{"compound": "a 3-atom Ru cluster on bare TaC(100)", "system": "unreacted with the surface", "method": "r2SCAN+rVV10", "remark": "this method missed its lab check", "energy of the heaped or upright form less the flat-lying form [eV]": 1.97}
{"compound": "the gas-phase dissociative ionization e⁻ + O2CH → CO2 + H⁺ + 2 e⁻", "system": "parent molecule: the neutral radical of the formato ligand", "method": "PBE0-D3(BJ)//ωB97X-D3(BJ)", "remark": "not checked against measurements", "0 K thermochemical threshold energy [eV]": 13.19}
{"compound": "gas-phase dissociative electron attachment e⁻ + GeEt4 → GeEt3⁻ + C2H5", "method": "r2SCAN-D4//ωB97X-D3(BJ)", "remark": "not checked against measurements", "0 K thermochemical threshold energy [eV]": 1.72}
{"compound": "excess Rh atom in non-crystalline Ru50Ta50", "system": "initially placed in the largest voids and relaxed, averaged over sites", "method": "PBEsol on r2SCAN geometries", "remark": "not checked against measurements; a learned potential made the glass", "incorporation energy with respect to bulk Rh [eV]": -0.16}